Q: What does r2SCAN give for the (0 0 1) Ba1 Hf1 O8 P2 surface (C2/m, No. 12)?
A: The surface energy γ is 0.73 J m⁻².

Q: What does r2SCAN give for the (10-11) Au2 Sr3 surface (R-3, No. 148)?
A: The surface energy γ is 0.47 J m⁻².

Task: estimate the r2SCAN result for the (113) surface of Ca2Zn7Ga (Amm2).
Answer: surface energy γ 0.97 J m⁻²

Task: estimate the r2SCAN result for the (201) surface of Y3HfAs4 (Cmmm).
Answer: surface energy γ 0.72 J m⁻²